Calculated properties

We ran r2SCAN on a Ga atom (bonded to 5 O; 3.93 Å from the defect) at an O vacancy holding one H (charge -1; as H on metal; the missing O was bonded to 4 Ga; nearest metals Ga at 1.4 Å, Ga at 1.8 Å, Ga at 2.3 Å, Ga at 2.5 Å and Ga at 3.3 Å) in amorphous indium gallium oxide with an atomic In:Ga ratio of 1:5 (remark: such values missed their lab check; a learned potential made the glass; it may ionize in a larger cell; metals trap two of the electrons, and in HSE06 such forms are almost never as stable as charge +1) and found that its ⁷¹Ga NMR quadrupolar coupling parameter C_Q is 26.2 MHz and its asymmetry η_Q of the quadrupole coupling tensor is 0.43.